{"formula": "BiAm3O3", "sg": "C2/m, #12", "xc": "r²SCAN", "shear modulus [GPa]": 33.4, "Young's modulus [GPa]": 87.8, "Poisson ratio": 0.32, "density [g/cm³]": 11.3, "hydrostatic bulk modulus [GPa]": 78.8, "universal anisotropy index": 0.26}
{"formula": "Y2IrGa3", "sg": "Cm", "xc": "r²SCAN", "mean Bader basin volume (Y) [Å³]": 15.6, "mean Bader basin volume (Ir) [Å³]": 27.4, "mean Bader basin volume (Ga) [Å³]": 19.9}
{"formula": "BaAgSb2", "sg": "P4/nmm, #129", "xc": "r2SCAN+rVV10", "electrons per atom (filled shells, Sb 5p)": 4.0, "band centre from the Fermi level (filled shells, Sb 5p) [eV]": -1.96}
{"formula": "Ca3AlN3", "sg": "P21/c, #14", "xc": "r2SCAN shifted to the HSE06 gap", "refractive index at long wavelengths": 2.24, "electronic permittivity": 5.03, "refractive index at 589 nm": 2.35, "birefringence at long wavelengths": 0.025, "birefringence at 589 nm": 0.038, "Abbe number": 16}
{"formula": "Rb2CaNiF6", "sg": "Fm-3m, #225", "xc": "HSE", "computed least direct gap [eV]": 6.67}
{"formula": "AgNiF6", "sg": "R-3", "xc": "r2SCAN+U", "computed least direct gap [eV]": 0.45}
{"formula": "TiNi5Ga2", "sg": "I4/mmm, #139", "xc": "r²SCAN", "colour CIELAB (L*)": 83, "colour CIELAB (a*)": 3, "colour CIELAB (b*)": 1, "colour CIELAB (C*)": 3}
{"formula": "SrRh2Si2", "sg": "I4/mmm", "xc": "r²SCAN", "field gradient Vzz (Sr) [×10²¹ V/m²]": -5.11, "field gradient's asymmetry (Sr)": 0.00, "quadrupole coupling size (Sr) [MHz]": 37.7, "highest NQR line (Sr) [MHz]": 6.28, "field gradient Vzz (Rh) [×10²¹ V/m²]": -0.72, "field gradient's asymmetry (Rh)": 0.00}
{"formula": "FeNi2", "sg": "Pnma", "xc": "r²SCAN", "resistivity times mean free path along worst axis [×10⁻¹⁶ Ω m²]": 12.8, "spin polarisation of current [%]": 83}
{"formula": "FeNi5Pd2", "sg": "I4/mmm, #139", "xc": "r²SCAN", "electrons per atom (filled shells, Fe 3d)": 6.6, "band centre from the Fermi level (filled shells, Fe 3d) [eV]": -3.59, "electrons per atom (filled shells, Ni 3d)": 8.8, "band centre from the Fermi level (filled shells, Ni 3d) [eV]": -2.14, "electrons per atom (filled shells, Pd 4d)": 9.3, "band centre from the Fermi level (filled shells, Pd 4d) [eV]": -3.25}
{"formula": "Fe4Te3Se", "sg": "P1, #1", "xc": "r2SCAN+rVV10", "computed least direct gap [eV]": 0.62, "computed band gap with spin-orbit coupling [eV]": 0.54}
{"formula": "C5H6N2O4", "sg": "P-1, #2", "xc": "r2SCAN+rVV10 shifted to the HSE06 gap", "refractive index at long wavelengths": 1.65, "electronic permittivity": 2.71, "refractive index at 589 nm": 1.67, "birefringence at long wavelengths": 0.355, "birefringence at 589 nm": 0.375, "Abbe number": 45}